First-principles data

CF3C(O)CHC(CF)O(ads) → CC(O)CHC(CF3)O(ads) + F(ads) on the Ru(0001) surface | rev-vdW-DF2 (remark: this method missed its lab check) | activation energy (Ea) relative to the adsorbed reactant state 0.48 eV
H abstraction from Mo(acac)3* by the Mo(110) surface to form Mo(CH3C(O)CC(CH3)O)(acac)2* and H*, acac: acetylacetonate | r2SCAN+rVV10//rev-vdW-DF2 (remark: the same calculation in rev-vdW-DF2 missed its lab check) | activation energy (Ea) relative to the adsorbed reactant state 0.88 eV | Ea,app (from the gas-phase reactant) -6.41 eV